* RhNaS2 (P-3m1), under uniaxial strain of +2% in the [11-20] direction: PBEsol (remark: doubtful) low-frequency dielectric constant 14.0
* AgK2CsO2 (I4/mmm): PBEsol low-frequency dielectric constant 12.9
* Ca3PBr3 (Pm-3m), under uniaxial strain of -0.5% in the [001] direction: LDA (remark: doubtful) low-frequency dielectric constant 11.3
* ZnC4H4O4 (C2): r2SCAN low-frequency dielectric constant 3.9
* RbKSeS (P3m1): PBEsol low-frequency dielectric constant 6.1
* Ga5PAs4 (Imm2): PBEsol (remark: doubtful) low-frequency dielectric constant 15.2
* TaLaSr2O6 (R-3): PBEsol low-frequency dielectric constant 42.2 [measured: Sr(La0.5Ta0.5)O3 (alloy, P21/c): static permittivity = 27.1 (ceramic, at 8.4 GHz)]
* scheelite-type CaMoO4 (I41/a), +2% uniaxial strain along [001]: r2SCAN low-frequency dielectric constant 10.9 [measured: unstrained CaMoO4 (I41/a): static permittivity = 10.79]
* Rh3IrP4S4 (R3): PBEsol low-frequency dielectric constant 19.9
* SnCdLi2Br6 (R3): PBEsol low-frequency dielectric constant 15.3
* Si9Ge3N16 (P1): r2SCAN low-frequency dielectric constant 8.0
* CuBa4NaC2O10 (I-42m), pressurized to 3 GPa: r2SCAN low-frequency dielectric constant 11.9
* CdMgSi2As4 (I-4), under uniaxial strain of -2.4% in the [110] direction: PBEsol (remark: doubtful) low-frequency dielectric constant 13.9
* Rb2PtS2 (Immm): PBEsol low-frequency dielectric constant 9.2
* AcLi2NaP2 (P-3m1): PBEsol (remark: doubtful) low-frequency dielectric constant 24.7
* MgCd2Zn2Se5 (I-4m2): PBEsol (remark: doubtful) low-frequency dielectric constant 10.1
* Sn2O3 (tin sesquioxide) (P2_1/c), ε_biax = -2.25% in the (001) plane, all other strains zero: r2SCAN low-frequency dielectric constant 17.9
* TaLa3O7 (C222_1): PBEsol low-frequency dielectric constant 44.8
* Be6S5O (P31m), +1.6% biaxial strain in the (0001) plane: PBEsol+D3(BJ) low-frequency dielectric constant 7.9
* CaAl2S4 (calcium thioaluminate) (Cccm): PBEsol low-frequency dielectric constant 10.2
* spinel cadmium indate, ε_biax = +2% in the (110) plane, all other strains zero: r2SCAN low-frequency dielectric constant 11.3
* BiY2SbSe6 (Pm): PBEsol (remark: doubtful) low-frequency dielectric constant 31.0
* SbInSe3 (P2_1/m): PBEsol (remark: doubtful) low-frequency dielectric constant 54.8
* BaNiF6 (barium hexafluoronickelate(IV)) (R-3m), under uniaxial strain of -1% in the [1-100] direction: r2SCAN low-frequency dielectric constant 7.7
* cubic boron arsenide (F-43m): PBEsol low-frequency dielectric constant 10.0
* AgK2Rb3Sb2 (R-3m): PBEsol (remark: doubtful) low-frequency dielectric constant 13.7
* In2Sc2YN5 (Cm), +4.5% (001) biaxial strain: PBEsol low-frequency dielectric constant 115.5
* TiBaLi2O4 (I-42m), under uniaxial strain of -0.75% in the [001] direction: PBEsol low-frequency dielectric constant 11.4
* Ca5As5P3 (Cm): r2SCAN low-frequency dielectric constant 16.8
* GaCuC4PN3 (R3m): r2SCAN low-frequency dielectric constant 3.5
* CsHO (Cmc2_1): PBEsol low-frequency dielectric constant 12.2
* HfZnS2O (Cc): PBEsol low-frequency dielectric constant 33.7